Calculated properties

crystal & symmetry & case & functional & remark & result \\
\hline
zinc-blende ZnS & F$\bar{4}$3m & H$_{\mathrm{i}}$ migration, path: the lowest for long-range travel, charge +1 & r2SCAN meta-GGA & it may have changed its form; not checked against measurements & lowest migration barrier over all orientations under -2% biaxial strain in the (001) plane 0.512 eV \\
diamond cubic Si & Fd-3m & In migration by the interstitial mechanism, path: the lowest for long-range travel, charge +1 & r2SCAN meta-GGA & a rival form or path lies close; this method missed its lab check & lowest migration barrier over all orientations under -2% biaxial strain in the (001) plane 0.972 eV; lowest migration barrier over all orientations with uniaxial stress along [110] giving -1% strain 0.972 eV; lowest migration barrier over all orientations with uniaxial stress along [110] giving +1% strain 0.974 eV \\